Computed values

| Formula | System | Functional | Remark | Energy of the heaped or upright form less the flat-lying form [eV] |
|---|---|---|---|---|
| Sn5 cluster adsorbed on monolayer MoS2 | not reacted with the substrate | r2SCAN+rVV10 | this method missed its lab check | -0.66 |
| Bi_2 on H-terminated Si(100)-(2×1), one H per dimer atom | not reacted with the substrate | HSE06+D3(BJ)//r2SCAN+rVV10 | the same calculation in r2SCAN+rVV10 missed its lab check | -0.03 |
| 5-atom Pd cluster on the TiN(111) surface terminated with a monolayer of NH substituting for the next N layer | not reacted with the substrate | r2SCAN+rVV10 | this method missed its lab check; a lower flat form between the capping groups may have been missed; an idealized termination | -1.33 |
| Ir_4 on the α-cristobalite SiO2(101) surface, surface F concentration 4.9 nm⁻² | not reacted with the substrate | HSE06+D3(BJ)//r2SCAN+rVV10 | the same calculation in r2SCAN+rVV10 missed its lab check; rests on an intact structure that is metastable against reacting with the surface; the flat form isn't level | -1.16 |
| Ni_6/α-Al2O3(0001) (clean surface) | not reacted with the substrate | r2SCAN+rVV10 | this method missed its lab check; the flat form isn't level | 0.71 |
| Al_4 on clean Ta-terminated θ-TaN(0001) | not reacted with the substrate | r2SCAN+rVV10 | this method missed its lab check; a larger cell may hold a lower, longer shape; the slab's magnetism may be an artefact | 1.60 |